Simulation summary

Compound  System  Functional  Remark  ETS − E(separately adsorbed products) [eV]
Si2H6* + F* → SiH3SiH2* + HF* on Mo(110) predosed to 10.7 F per nm²  1.12 nm² cell  rev-vdW-DF2  this method missed its lab check on clean surfaces' barriers; an adsorbed state may be short-lived; the layer rearranges into a higher form than its reference, and a lower one may exist; the layer has a lower arrangement that the search missed  1.77
the reaction Si2H6* → SiH3SiH2* + H* on Si-terminated tetragonal MoSi2(112) precovered with 19.4 Mo per nm²  1.24 nm² cell  RPBE//rev-vdW-DF2  an adsorbed state may be short-lived; a pose with a barely broken bond is lower; the surface itself rearranges; the layer rearranges into a lower form than its reference; only an estimate, as no saddle converged  0.55
N2H4* + Cl* → NH2NH* + HCl* on Ru(0001) predosed to 6.9 Cl per nm²  1.02 nm² cell  r2SCAN+rVV10//rev-vdW-DF2  the same calculation in rev-vdW-DF2 missed its lab check on clean surfaces' barriers; an adsorbed state may be short-lived; the barrier may be too high, as the path starts above the reactants' lowest state  0.45